First-principles data

Q: What does DFT (LDA) give for the (001) facet of Zn-Bi compound ZnBi (space group Pbca) (12.3-Å-thick slab)?
A: The average nearest-neighbor distance is 2.613 Å, the slab thickness between the outermost nuclei is 10.24 Å and the smallest interatomic separation is 2.492 Å.

Q: What does HSE03 give for a Si atom occupying a Bi lattice site (SiBi) in BiC3InN6 (space group R3c) (on 1 of 4 sublattice sites) (remark: doubtful)?
A: The calculated largest energy gap near the Fermi level is 1.175 eV and the total magnetic moment per cell is 1 μ_B.

Q: What does DFT-PBE give for InGa5N6 (space group Pm)?
A: The unit cell dimension a is 5.682 Å, the cell length b is 3.271 Å, the c-axis length is 8.034 Å and the β angle of the conventional unit cell is 90.06 °.

Q: What does DFT-PBEsol give for the (11-20) facet of InAlP2 (indium aluminum phosphide) (space group P3m1) (18.0-Å-thick slab)?
A: The ionisation energy is 5.26 eV.

Q: What does DFT-PBE give for Nb substituting for W in WMoSe3Te (space group P3m1) (1 in 4) (remark: doubtful: it includes the strain energy of another functional's geometry)?
A: The substitutional energy is -0.91 eV.

Q: What does DFT (LDA) give for C49 zirconium disilicide(110) (10.7-Å-thick slab)?
A: The vacuum work function is 3.40 eV.
Experimentally, ZrSi2 (Cmcm) has a work function of 3.95 eV.

Task: estimate the DFT-PBE result for N substituting for O in MgO (space group Fm-3m) (1 in 27).
Answer: total magnetic moment per cell 1 μ_B and highest spin moment of any atom 0.443 μ_B

Task: estimate the PBE+D3(BJ) result for SnCuO2 (tin copper oxide) (space group P4mm).
Answer: mean atomic volume 15.3 Å3/atom

Q: What does optB88-vdW give for the (010) facet of NbVC (niobium vanadium carbide) (space group P21/m) (4.5-Å-thick slab)?
A: The density of states N(E) averaged over approximately E_F ± 0.2 eV is 0.874 states/eV per atom.

Task: estimate the r2SCAN+D3(BJ) result for 2H-CuO2Sc(11-20) (space group P63/mmc) (6.5-Å-thick slab).
Answer: surface energy σ 1.36 J/m^2

Task: estimate the DFT-PBEsol result for the (010) facet of TiNbSi4 (titanium niobium silicide) (space group Amm2) (5.3-Å-thick slab).
Answer: average nearest-neighbor distance 2.484 Å, slab thickness between the outermost nuclei 3.784 Å and smallest interatomic separation 2.391 Å

Task: estimate the DFT (r2SCAN) result for a neutral Sn vacancy (VSn) (site 1 of 4) in C5Ge3Si4Sn4 (space group Pm) (32-atom simulation cell, with respect to the elemental phases).
Answer: defect formation enthalpy ΔH_f 2.63 eV

Task: estimate the EAM (force field) result for the Co-Cu compound Co9Cu (space group Amm2).
Answer: minimum optical phonon frequency ω_min at the Γ point (imaginary modes negative) 130.5 1/cm

Q: What does DFT-PBE give for the (010) surface of Na2S (space group Pnma) (6.5 Å film)?
A: The EA is 2.32 eV.

Q: What does PET-OMat-S+D3(BJ) (machine-learned potential) give for InGa2Al2Sb5 (indium gallium aluminum antimonide) (space group R3m) (remark: without LO-TO splitting)?
A: The highest-frequency Γ mode without LO–TO splitting is 325 1/cm.

Q: What does HSEsol give for an isolated sheet of Pt3SSe5 (remark: doubtful)?
A: The ionisation energy is 6.46 eV.

Q: What does DFT (r2SCAN) give for the (10-10) facet of Mo-Al compound MoAl5 (space group P6322) (12.7-Å-thick slab)?
A: The average nearest-neighbor distance is 2.680 Å, the slab thickness between the outermost nuclei is 11.25 Å and the smallest interatomic separation is 2.585 Å.

Task: estimate the DFT-PBEsol result for a thin (100)-oriented layer of GeSiTi2 (around 7 Å in thickness, indices relative to the ordered structure's axes, outermost Ti exchanged for Pt).
Answer: density of states N(E) averaged over approximately E_F ± 0.2 eV 0.709 states/eV per atom

Q: What does DFT-PBEsol give for the (100) surface of TiVSi2 (space group Immm) (5.1 Å film)?
A: The average nearest-neighbor distance is 2.526 Å, the slab thickness between the outermost nuclei is 3.522 Å and the smallest interatomic separation is 2.467 Å.

Task: estimate the vdW-DF-cx result for Cl3P3Sb4 (space group Pm) (remark: doubtful: it includes the strain energy of another functional's geometry).
Answer: formation enthalpy -0.21 eV per atom

Task: estimate the PET-OMat-S+D3(BJ) (machine-learned potential) result for MoS3Se3W2 (space group Cm).
Answer: VRH shear modulus G 36.00 GPa, Hill Young's modulus E_H 89.04 GPa and ν_VRH 0.236

Q: What does hybrid DFT (HSE06) give for an isolated sheet of AuSScSe (space group P3m1) (3-layer) (remark: doubtful: the run may have ended in a false, metastable or unconverged electronic or spin state)?
A: The calculated band gap is 0.21 eV.

Task: estimate the r2SCAN+SOC result for a Bi atom occupying a Ge lattice site (BiGe) in ThRu2Ge2 (thorium ruthenium germanide) (space group I4/mmm) (on 1 of 10 sublattice sites).
Answer: density of states N(E) averaged over approximately E_F ± 0.4 eV 0.435 states/eV per atom

Q: What does DFT-PBEsol give for the Mg-Cu-Al compound MgCuAl2 (space group Cmcm)?
A: The density of states N(E) averaged over approximately E_F ± 0.4 eV is 0.264 states/eV per atom.